DFT results

According to r²SCAN+rVV10, polar orthorhombic (Pca21) HfO2 with Sc on 12.5% of the cation sites and compensating vacancies on 3.12% of the O sites (clamped to the polar phase's (111) plane at -2% biaxial strain, in its own lowest orientation, one quasi-random Hf28Sc4O62 cell) has a mean Bader charge on Sc atoms of 2.12 e, a mean Bader charge on Hf atoms of 2.72 e and a mean Bader charge on O atoms of -1.36 e.

At the r²SCAN+rVV10 level, Hf0.5Zr0.5O2 + 12.5 at.% Sc (cation basis), orthorhombic Pbca, antipolar, with 3.12% of O sites empty to balance the dopant charge (clamped to the polar phase's (111) plane at 0% biaxial strain, in its own lowest orientation, one quasi-random Hf14Zr14Sc4O62 cell) shows a mean Bader charge on Sc atoms of 2.12 e, a mean Bader charge on Hf atoms of 2.72 e, a mean Bader charge on Zr atoms of 2.68 e and a mean Bader charge on O atoms of -1.36 e.

At the r²SCAN+rVV10 level, ZrO2 + 12.5 at.% Sc (cation basis), orthorhombic Pbca, antipolar, with 3.12% of O sites empty to balance the dopant charge (clamped to the polar phase's (111) plane at +2% biaxial strain, in its own lowest orientation, one quasi-random Zr28Sc4O62 cell) shows a mean Bader charge on Sc atoms of 2.12 e, a mean Bader charge on Zr atoms of 2.68 e and a mean Bader charge on O atoms of -1.35 e.

At the r²SCAN+rVV10 level, HfO2 + 6.25 at.% Sc (cation basis), orthorhombic Pbca, antipolar, with 1.56% of O sites empty to balance the dopant charge (clamped to the polar phase's (001) plane at -2% biaxial strain, in its own lowest orientation, one quasi-random Hf30Sc2O63 cell) shows a mean Bader charge on Sc atoms of 2.11 e, a mean Bader charge on Hf atoms of 2.73 e and a mean Bader charge on O atoms of -1.36 e.